Q: What does r2SCAN + a Boltzmann size-effect model give for LaNi₂Si (space group R3̄m) (monocrystalline with (101̄0) top facet, current flow along [1̄21̄0], zero surface specularity) (remark: not checked against measurements; its bulk resistivity comes from a calculation that missed its lab check)?
A: The square-wire resistivity at 295 K (5 nm wide) is 28.0 μΩ cm, the square-wire resistivity at 295 K (10 nm wide) is 19.9 μΩ cm and the square-wire resistivity at 295 K (20 nm wide) is 15.8 μΩ cm.

Q: What does r2SCAN + a Boltzmann size-effect model give for rock-salt lutetium monosulfide (space group Fm3̄m) ((001) single crystal, in-plane transport perpendicular to [110], fully diffuse surface scattering (p = 0)) (remark: not checked against measurements; its bulk resistivity comes from a calculation that missed its lab check; the phonons aren't converged)?
A: The square-wire resistivity at 295 K (5 nm wide) is 44.7 μΩ cm, the square-wire resistivity at 295 K (10 nm wide) is 34.8 μΩ cm and the square-wire resistivity at 295 K (20 nm wide) is 30.2 μΩ cm.

Q: What does r2SCAN + a Boltzmann size-effect model give for CrB-type HfAl (space group Cmcm) (monocrystalline with (111) top facet, current flow along [101̄], zero surface specularity) (remark: not checked against measurements; its bulk resistivity comes from a calculation that missed its lab check)?
A: The square-wire resistivity at 295 K (5 nm wide) is 62.8 μΩ cm, the square-wire resistivity at 295 K (10 nm wide) is 44.8 μΩ cm and the square-wire resistivity at 295 K (20 nm wide) is 36.1 μΩ cm.

Q: What does r2SCAN + a Boltzmann size-effect model give for CaCo2Si2 (space group I4/mmm) ((001) top surface, current in that plane and perpendicular to [100], single crystal with fully diffuse surfaces) (remark: not checked against measurements; its bulk resistivity comes from a calculation that missed its lab check)?
A: The square-wire resistivity at 295 K (5 nm wide) is 59.2 μΩ cm, the square-wire resistivity at 295 K (10 nm wide) is 36.2 μΩ cm and the square-wire resistivity at 295 K (20 nm wide) is 24.6 μΩ cm.

Q: What does r2SCAN + a Boltzmann size-effect model give for ScCu₂ (space group I4/mmm) ((001) single crystal, in-plane transport perpendicular to [100], fully diffuse surface scattering (p = 0)) (remark: not checked against measurements; its bulk resistivity comes from a calculation that missed its lab check)?
A: The square-wire resistivity at 295 K (5 nm wide) is 30.2 μΩ cm, the square-wire resistivity at 295 K (10 nm wide) is 21.0 μΩ cm and the square-wire resistivity at 295 K (20 nm wide) is 16.3 μΩ cm.

Q: What does r2SCAN + a Boltzmann size-effect model give for ThCr2Si2-type ScCo₂Si₂ (single-crystalline, specularity parameter p = 0, average over crystal orientations) (remark: not checked against measurements; its bulk resistivity comes from a calculation that missed its lab check)?
A: The square-wire resistivity at 295 K (5 nm wide) is 46.7 μΩ cm, the square-wire resistivity at 295 K (10 nm wide) is 31.0 μΩ cm, the square-wire resistivity at 295 K (20 nm wide) is 22.9 μΩ cm and the square-wire resistivity at 295 K (50 nm wide) is 18.2 μΩ cm.

Task: estimate the r2SCAN + a Boltzmann size-effect model result for CaCu5 (space group P6/mmm) (averaged over orientations, single crystal with fully diffuse surfaces) (remark: not checked against measurements; its bulk resistivity comes from a calculation that missed its lab check).
Answer: square-wire resistivity at 295 K (5 nm wide) 27.6 μΩ cm, square-wire resistivity at 295 K (10 nm wide) 16.8 μΩ cm, square-wire resistivity at 295 K (20 nm wide) 11.3 μΩ cm and square-wire resistivity at 295 K (50 nm wide) 8.04 μΩ cm

Task: estimate the r2SCAN + spin-orbit coupling + a Boltzmann size-effect model result for SrAg5 (space group P6/mmm) (averaged over orientations, single crystal with fully diffuse surfaces) (remark: not checked against measurements; its bulk resistivity comes from a calculation that missed its lab check).
Answer: square-wire resistivity at 295 K (5 nm wide) 34.8 μΩ cm, square-wire resistivity at 295 K (10 nm wide) 21.6 μΩ cm, square-wire resistivity at 295 K (20 nm wide) 14.9 μΩ cm and square-wire resistivity at 295 K (50 nm wide) 10.8 μΩ cm

Task: estimate the r2SCAN + a Boltzmann size-effect model result for alpha-diplatinum silicide (monocrystalline with (100) top facet, current flow along [010], zero surface specularity) (remark: not checked against measurements; its bulk resistivity comes from a calculation that missed its lab check).
Answer: square-wire resistivity at 295 K (5 nm wide) 43.8 μΩ cm, square-wire resistivity at 295 K (10 nm wide) 24.3 μΩ cm and square-wire resistivity at 295 K (20 nm wide) 14.4 μΩ cm

Q: What does r2SCAN + a Boltzmann size-effect model give for B2 ruthenium monosilicide (monocrystalline with (111) top facet, current flow along [101̄], zero surface specularity) (remark: not checked against measurements; its bulk resistivity comes from a calculation that missed its lab check)?
A: The square-wire resistivity at 295 K (5 nm wide) is 41.1 μΩ cm, the square-wire resistivity at 295 K (10 nm wide) is 22.8 μΩ cm and the square-wire resistivity at 295 K (20 nm wide) is 13.6 μΩ cm.

Q: What does r2SCAN + a Boltzmann size-effect model give for Ni2B (space group I4/mcm) ((111) top surface, current in that plane and perpendicular to [10-1], single crystal with fully diffuse surfaces) (remark: not checked against measurements; its bulk resistivity comes from a calculation that missed its lab check)?
A: The square-wire resistivity at 295 K (5 nm wide) is 28.1 μΩ cm, the square-wire resistivity at 295 K (10 nm wide) is 18.2 μΩ cm and the square-wire resistivity at 295 K (20 nm wide) is 13.3 μΩ cm.

Q: What does PBEsol + a Boltzmann size-effect model give for YPd₂Si₂ (space group I4/mmm) (single-crystalline, specularity parameter p = 0, average over crystal orientations) (remark: not checked against measurements; its bulk resistivity comes from a calculation that missed its lab check)?
A: The square-wire resistivity at 295 K (5 nm wide) is 42.3 μΩ cm, the square-wire resistivity at 295 K (10 nm wide) is 29.7 μΩ cm, the square-wire resistivity at 295 K (20 nm wide) is 23.3 μΩ cm and the square-wire resistivity at 295 K (50 nm wide) is 19.6 μΩ cm.